[BEEF-vdW on rescaled rev-vdW-DF2 geometries] Si-terminated (112) slab of tetragonal MoSi2 with O substituted at one Si site 4.4 Å below the surface, relaxed O position: off-site (remark: the same calculation in rev-vdW-DF2 missed its lab check on pure metals): O-for-Si substitutional energy with μ(O) = E(H2O, gas) − E(H2, gas) and μ(Si) = E(solid Si) per atom = 3.66 eV
[BEEF-vdW on rescaled rev-vdW-DF2 geometries] Si/Ti-terminated C54-TiSi2(131) with one Si atom 4.6 Å below the surface replaced by N, lattice constants ordered a < b < c, nitrogen displaced from the site upon relaxation (remark: the same calculation in rev-vdW-DF2 missed its lab check on pure metals): energy change on replacing one silicon atom with nitrogen drawn from gaseous NH3 less 3/2 H2, the removed atom going to solid silicon = 2.82 eV
[RPBE on rescaled rev-vdW-DF2 geometries] one chlorine atom incorporated on the silicon sublattice of NiSi at 4.9 Å below the Ni/Si-terminated (111) face, lattice parameters b < a < c (remark: the same calculation in rev-vdW-DF2 missed its lab check on pure metals): Cl_Si defect formation energy with chemical potentials fixed by gas-phase HCl minus ½ H2 for Cl and the elemental solid for Si = 3.50 eV
[RPBE on rescaled rev-vdW-DF2 geometries] Sn-substituted Rh(110) (one host atom replaced in the top layer) (remark: the same calculation in rev-vdW-DF2 missed its lab check on pure metals): energy change on replacing one rhodium atom with tin (source: solid α-tin, sink: solid rhodium) = -2.06 eV
[r2SCAN+rVV10 on rescaled rev-vdW-DF2 geometries] As-substituted Ru(0001) (one host atom replaced in the top layer) (remark: the same calculation in rev-vdW-DF2 missed its lab check on pure metals): energy change on replacing one ruthenium atom with arsenic drawn from gaseous AsH3 less 3/2 H2, the removed atom going to solid ruthenium = -2.23 eV, segregation energy ΔE_seg referenced to a like site 4.2 Å beneath the surface (negative values favour this site) = -2.41 eV
[BEEF-vdW on rescaled rev-vdW-DF2 geometries] W_Ir in Ir(111) (site depth 4.4 Å) (remark: the same calculation in rev-vdW-DF2 missed its lab check on pure metals): W-for-Ir substitution energy vs. solid tungsten and iridium = -1.24 eV